## hydroxylated (1̄11) surface of monoclinic HfO₂ with terminal and bridging OH coverages of 2.3 and 2.3 nm⁻², respectively, reaction O-H* + HfCl4 → O-HfCl3* + HCl at a full inhibitor layer of (dimethylamino)trimethylsilane (bound by SiMe3(NMe2) + H* → SiC3H9* + C2H7N; 3.1 per nm²), 1.31 nm² periodic slab, gas held at 10 Pa
transition-state theory on optB88-vdW//r2SCAN+rVV10 results
remark: not checked against measurements; a higher saddle may lie on the way; an unconfirmed saddle; with estimated vibrations
log10 of the rate constant of the reaction from the adsorbed state in s⁻¹ (250 °C): -17.7

## clean tungsten (110) surface, reaction [C2H3O2]* + MoO2(acac)2 → acac* + [C2H3O2]MoO2(acac)* (MoO2(acac)2 = bis(acetylacetonato)dioxomolybdenum) at a full inhibitor layer of acetic acid (bound by AcOH → C2H3O2* + ½ H2; 7.4 per nm²), 1.48 nm² periodic slab, gas held at 10 Pa
transition-state theory on rev-vdW-DF2//r2SCAN+rVV10 results
remark: not checked against measurements; a surface atom is drawn up, over an unknown barrier; from a constrained structure, not a true saddle; with estimated vibrations
log10 of the rate constant of the reaction from the adsorbed state in s⁻¹ (250 °C): -58.8

## clean copper (111) surface, reaction HfCp2Me2 → HfC11H13* + CH3* (HfCp2Me2 = bis(cyclopentadienyl)dimethylhafnium) at a full inhibitor layer of pyridine (bound by pyridine → C5H4N* + ½ H2; 4.7 per nm²), less one molecule per cell,, 1.48 nm² periodic slab, gas held at 10 Pa
transition-state theory on optB88-vdW//r2SCAN+rVV10 results
remark: not checked against measurements; a surface atom is drawn up, over an unknown barrier; from a constrained structure, not a true saddle; with estimated vibrations
log10 of the rate constant of the reaction from the adsorbed state in s⁻¹ (250 °C): -24.4

## clean ruthenium (0001) surface, reaction TiBr4 → TiBr4* (between the inhibitors) at a full inhibitor layer of butanethiol (bound by BuSH → C4H9S* + ½ H2; 5.7 per nm²), less one molecule per cell,, 1.57 nm² periodic slab, gas held at 10 Pa
transition-state theory on rev-vdW-DF2//r2SCAN+rVV10 results
remark: not checked against measurements; from a constrained structure, not a true saddle; the adsorbed precursor is ionized, so this holds only at about one per cell; the inhibitors move aside, over an unknown barrier; the top may be a constrained point on the way into the layer; with estimated vibrations
log10 of the rate constant of the reaction from the adsorbed state in s⁻¹ (400 °C): 1.9

## amorphous SiO₂ with 4.1 OH/nm², reaction O-[C10H23Si]* + MoO2Cl2 → O-MoOCl2(O[C10H23Si])* at a full inhibitor layer of (dimethylamino)dimethyl(octyl)silane (bound by SiMe2(nOct)(NMe2) + H* → SiC10H23* + C2H7N; 2.8 per nm²), less one molecule per cell,, 1.45 nm² periodic slab, gas held at 10 Pa
transition-state theory on ωB97M-V//r2SCAN+rVV10 results
remark: not checked against measurements; one patch of a glass that a learned potential made; the reference layer relaxed to a lower form; the slab has a lower form; with estimated vibrations
log10 of the rate constant of the reaction from the adsorbed state in s⁻¹ (400 °C): -0.4